Calculated properties

Compound  Space group  System  Theory  Remark  Result
TiV<sub>3</sub>(001) surface  Cmcm  8.4 Å film  MVS  -  electronic density of states near the Fermi level (within about 0.2 eV) 1.303 states/eV per atom
Sc3CoZn2  P4/mmm  (110) surface, 4.5 Å film  BEEF-vdW  -  electronic density of states near the Fermi level (within about 0.2 eV) 1.077 states/eV per atom; maximum local spin moment 0.040 μB
Ba<sub>6</sub>PtNi(10-10) surface  P-31c  13.2 Å film  DFT (PBEsol)  -  electronic density of states near the Fermi level (within about 0.2 eV) 0.858 states/eV per atom
Rh6Zn5B  Immm  (010) surface, 8.9 Å film  r2SCAN meta-GGA  -  electronic density of states near the Fermi level (within about 0.2 eV) 0.562 states/eV per atom
ScNiCu  I4mm  -  HLE17  -  electronic density of states near the Fermi level (within about 0.2 eV) 0.622 states/eV per atom; mean carrier speed at the Fermi energy 3.400 10⁵ m/s
Y<sub>3</sub>IrNi<sub>2</sub>Al<sub>3</sub>(10-10) surface  P-62m  12.1 Å film  DFT (PBEsol)  -  electronic density of states near the Fermi level (within about 0.2 eV) 0.843 states/eV per atom
Ba<sub>3</sub>Ag<sub>2</sub>Sn<sub>2</sub>(010) surface  C2/m  12.4 Å film  r2SCAN meta-GGA  -  electronic density of states near the Fermi level (within about 0.2 eV) 0.532 states/eV per atom
Mg<sub>5</sub>In<sub>2</sub>Sn<sub>2</sub>  -  slab cut parallel to the (001) plane, about 12 Å thick (on the ordered crystal's own axes), with Cd for the outermost In  HISS  doubtful  electronic density of states near the Fermi level (within about 0.2 eV) 0.256 states/eV per atom